HISS gives a C vacancy near the interface of SiO2 on the polar faces of 4H-SiC (model 3) (6.4 Å into the 4H-SiC from interface 1, the Si face, (0001), of 4H-SiC against SiO2, at a site bonded to 4 Si) (remark: one site in one model; shallow levels aren't counted) a stable charge with the Fermi level at the VBM of 4H-SiC of 2 e and a stable charge with the Fermi level at the CBM of 4H-SiC of -2 e.